the tetragonal Tl24Zn7GeCl40(100) surface (I-4m2) was studied in r²SCAN (remark: perhaps lowered by a distortion), where its surface energy equals 0.17 J/m².
tetragonal HfVGe (I4/mmm) (NM calculation) was studied in r²SCAN, where its volume equals 16.4 Å³ per atom.